Computed values

At the r²SCAN level, rhombohedral PtSnS in R3, no. 146 shows a theoretical E<sub>P</sub> at the smallest direct gap of 0.32 eV and a theoretical energy of the absorption threshold above the fundamental gap of 0.32 eV. According to r2SCAN+rVV10, tetragonal tungsten oxytetrabromide in I4, no. 79 has a theoretical E<sub>P</sub> at the smallest direct gap of 1.57 eV. At the r2SCAN+rVV10 level, cubic In<sub>2</sub>ZrCl<sub>6</sub> in Fm-3m, no. 225 (gap: HSE06, wavelength: 589, thickness: 500) shows a theoretical E<sub>P</sub> at the smallest direct gap of 0.00 eV. According to r2SCAN+rVV10, monoclinic Hg<sub>3</sub>Zn<sub>2</sub>(PO<sub>4</sub>)<sub>2</sub> in P2<sub>1</sub>/c, no. 14 has a theoretical E<sub>P</sub> at the smallest direct gap of 3.34 eV. According to r²SCAN, orthorhombic Rb<sub>2</sub>ZnO<sub>2</sub> in Cmcm, no. 63 (gap: HSE06, wavelength: 589, thickness: 500) has a theoretical E<sub>P</sub> at the smallest direct gap of 0.69 eV. According to r²SCAN, Na3As-type sodium antimonide has a theoretical E<sub>P</sub> at the smallest direct gap of 4.78 eV and a theoretical energy of the absorption threshold above the fundamental gap of 0.08 eV. According to r²SCAN, rhombohedral strontium nitride fluoride in R-3m, no. 166 has a theoretical E<sub>P</sub> at the smallest direct gap of 2.27 eV and a theoretical energy of the absorption threshold above the fundamental gap of 0.16 eV. At the r²SCAN level, KNaAu2H6 in P4/nmm shows a theoretical E<sub>P</sub> at the smallest direct gap of 6.69 eV. At the GGA-PBEsol level, Li2Sr2MoN4 in P-1 (gap: HSE06, wavelength: 589, thickness: 500) shows a theoretical E<sub>P</sub> at the smallest direct gap of 0.07 eV. At the r2SCAN+rVV10 level, LiAlSn2As4 in I-4 shows a theoretical E<sub>P</sub> at the smallest direct gap of 5.30 eV. According to r²SCAN, trigonal CaBe<sub>2</sub>P<sub>2</sub> in P-3m1, no. 164 has a theoretical E<sub>P</sub> at the smallest direct gap of 0.71 eV. According to r²SCAN, monoclinic CaBr<sub>2</sub>O<sub>4</sub> in C2/m, no. 12 (gap: HSE06, wavelength: 589, thickness: 500) has a theoretical E<sub>P</sub> at the smallest direct gap of 0.54 eV. At the r2SCAN+rVV10 level, trigonal Ba<sub>3</sub>In<sub>2</sub>UO<sub>9</sub> in P-3m1, no. 164 shows a theoretical E<sub>P</sub> at the smallest direct gap of 0.00 eV. According to r2SCAN+rVV10, Cs2CdGe4 in Imm2 (gap: HSE06, wavelength: 1550, thickness: 500) has a theoretical E<sub>P</sub> at the smallest direct gap of 0.00 eV. At the r²SCAN level, SiBr2 in Pnma (gap: HSE06, wavelength: 282, thickness: 500) shows a theoretical E<sub>P</sub> at the smallest direct gap of 1.47 eV. According to r2SCAN+rVV10, monoclinic Ag<sub>2</sub>SnBr<sub>6</sub> in Cm, no. 8 has a theoretical E<sub>P</sub> at the smallest direct gap of 0.10 eV and a theoretical energy of the absorption threshold above the fundamental gap of 0.37 eV. At the r²SCAN level, triclinic In<sub>2</sub>W<sub>2</sub>O<sub>7</sub> in P-1, no. 2 shows a theoretical E<sub>P</sub> at the smallest direct gap of 1.13 eV. According to r²SCAN, tetragonal Li<sub>2</sub>Cd<sub>3</sub>SiSb<sub>4</sub> in I-42m, no. 121 has a theoretical E<sub>P</sub> at the smallest direct gap of 11.51 eV and a theoretical energy of the absorption threshold above the fundamental gap of 0.13 eV. At the r²SCAN level, monoclinic ThHfO<sub>4</sub> in C2/c, no. 15 shows a theoretical E<sub>P</sub> at the smallest direct gap of 0.02 eV. At the r2SCAN+rVV10 level, monoclinic LiSbS<sub>2</sub> in P2<sub>1</sub>/m, no. 11 shows a theoretical E<sub>P</sub> at the smallest direct gap of 1.58 eV. At the r2SCAN+rVV10 level, orthorhombic Ba<sub>3</sub>TaAs<sub>3</sub>O in Pnma, no. 62 shows a theoretical E<sub>P</sub> at the smallest direct gap of 0.08 eV. According to r2SCAN+rVV10, orthorhombic ScCl<sub>2</sub>F in Immm, no. 71 has a theoretical E<sub>P</sub> at the smallest direct gap of 0.47 eV. According to r²SCAN, triclinic Zn<sub>6</sub>Ge<sub>3</sub>Se<sub>5</sub>S<sub>7</sub> in P1, no. 1 has a theoretical E<sub>P</sub> at the smallest direct gap of 3.85 eV. According to r²SCAN, monoclinic Hg<sub>2</sub>Nb<sub>2</sub>O<sub>6</sub>Se in C2, no. 5 (gap: HSE06, wavelength: 589, thickness: 500) has a theoretical E<sub>P</sub> at the smallest direct gap of 1.82 eV. According to r²SCAN, double perovskite Ba<sub>2</sub>ZnMoO<sub>6</sub> has a theoretical E<sub>P</sub> at the smallest direct gap of 0.00 eV. At the r²SCAN level, GaSi2P in R3m shows a theoretical E<sub>P</sub> at the smallest direct gap of 0.17 eV. At the r²SCAN level, beta-boron oxide (gap: HSE06, wavelength: 589, thickness: 500) shows a theoretical E<sub>P</sub> at the smallest direct gap of 3.02 eV. According to r²SCAN, monoclinic Ge<sub>4</sub>Te<sub>2</sub>SeS in Cm, no. 8 has a theoretical E<sub>P</sub> at the smallest direct gap of 1.77 eV. According to r²SCAN, LiYSe2 in Cm (gap: HSE06, wavelength: 589, thickness: 500) has a theoretical E<sub>P</sub> at the smallest direct gap of 0.00 eV. At the r2SCAN+rVV10 level, orthorhombic germanium monosulfide in Cmc2<sub>1</sub>, no. 36 shows a theoretical E<sub>P</sub> at the smallest direct gap of 1.93 eV. At the r2SCAN+rVV10 level, orthorhombic K<sub>2</sub>LiAs in Cmcm, no. 63 shows a theoretical E<sub>P</sub> at the smallest direct gap of 1.83 eV and a theoretical energy of the absorption threshold above the fundamental gap of 0.28 eV. According to r2SCAN+rVV10, tetragonal Sr<sub>2</sub>SiP<sub>4</sub> in I-42d, no. 122 has a theoretical E<sub>P</sub> at the smallest direct gap of 0.00 eV.